Simulation summary

Formula  System  Functional  Remark  log10 of the net rate per site in s⁻¹ at 250 °C, ignoring competing reactions  log10 of the net rate per site in s⁻¹ at 400 °C, ignoring competing reactions  log10 of the net rate per site in s⁻¹ at 550 °C, ignoring competing reactions
amorphous SiO2 surface bearing 4.1 OH groups per nm²  reaction O-H* + MoCl5 → O-MoCl4* + HCl at a full inhibitor layer of pinacolborane (bound by HBpin + H* → BC6H12O2* + H2; 2.8 per nm²), A = 1.45 nm², P = 10 Pa  transition-state theory on rev-vdW-DF2//r²SCAN+rVV10  not checked against measurements; one patch of a glass that a learned potential made; the reference layer relaxed to a lower form; the slab has a lower form; with estimated vibrations  -19.8  -15.6  -12.8